Ba3Hf4O11 [Cmmm, no. 65] | GGA-PBE | magnetization M: 0.0 μB/atom
LaCrOTe [P4/nmm] | r²SCAN | magnetization M: 0.0 μB/atom
U2Ti [P6/mmm] | r²SCAN | magnetization M: 0.0 μB/atom
LiPF6 [P42/mcm, no. 132] | r²SCAN | magnetization M: 0.0 μB/atom
LiCdI3 [R3m, no. 160] | r²SCAN+rVV10 | magnetization M: 0.0 μB/atom
BaMn2P2 [P-3m1, no. 164] | r²SCAN | magnetization M: 0.0 μB/atom
Li3V2O5 [C2/c, no. 15] | r²SCAN+U | magnetization M: 0.0 μB/atom
defect chalcopyrite MgGa2Se4 | GGA-PBE | magnetization M: 0.0 μB/atom
CsRbKP [P63mc, no. 186] | r²SCAN | magnetization M: 0.0 μB/atom
Li2WO4 [R3] | GGA-PBE | magnetization M: 0.0 μB/atom
Li3Ni5O8 [R-3m, no. 166] | r²SCAN+U (remark: the magnetic order is undecided) | magnetization M: 0.2 μB/atom
ZrVGe [I4/mmm, no. 139] | GGA-PBE | magnetization M: 0.0 μB/atom
PrCo4B3 [P4/nbm] | GGA-PBE (remark: 4f moments left out) | magnetization M: 0.0 μB/atom
Ce2PtIn8 [P4/mmm] | r²SCAN | magnetization M: 0.0 μB/atom
TlTaF6 [R-3] | r²SCAN+rVV10 | magnetization M: 0.0 μB/atom
BiAuBr6 [P-1] | r²SCAN+rVV10 | magnetization M: 0.0 μB/atom
BaSnS2 [Cc, no. 9] | r²SCAN+rVV10 | magnetization M: 0.0 μB/atom
Sc2MnCo [I4/mmm] | GGA-PBE | magnetization M: 0.0 μB/atom
SmCd3 [Pm-3m, no. 221] | r²SCAN (remark: 4f moments left out) | magnetization M: 0.0 μB/atom
SrNiO3 [Pnma] | r²SCAN | magnetization M: 0.0 μB/atom
Y5Sn3 [P63/mcm] | GGA-PBE | magnetization M: 0.0 μB/atom
L10 AgAu [P4/mmm] | r²SCAN | magnetization M: 0.0 μB/atom
SrMnO2 [Pmmn] | r²SCAN+U | magnetization M: 0.0 μB/atom
ScZrMnNi3 [R3m, no. 160] | r²SCAN | magnetization M: 0.5 μB/atom
Cs3AcCl6 [R-3, no. 148] | GGA-PBE | magnetization M: 0.0 μB/atom
Ba3UO6 [Fm-3m, no. 225] | r²SCAN | magnetization M: 0.0 μB/atom
VReCl6 [P-31m, no. 162] | r²SCAN+U | magnetization M: 0.0 μB/atom
Ba2DyBiO6 [Fm-3m, no. 225] | r²SCAN (remark: 4f moments left out) | magnetization M: 0.0 μB/atom
Sb2Te2Se [R3m, no. 160] | r²SCAN+D4 | magnetization M: 0.0 μB/atom
Na2Be5As4 [Cm, no. 8] | GGA-PBE | magnetization M: 0.0 μB/atom
Li5Ni3O8 [P2/m, no. 10] | r²SCAN (remark: the magnetic order is undecided) | magnetization M: 0.1 μB/atom
LaGdNi2 [Amm2, no. 38] | r²SCAN | magnetization M: 1.9 μB/atom